First-principles data

monoclinic ZrO2 (P21/c), interstitial gold atom
functional: DFT (r2SCAN)
binding energy for single-Au insertion: -6.22 eV
relaxation volume of one Au interstitial: 13.8 Å^3
Δμ_tot of the cell upon incorporation of a single Au atom: 1 μ_B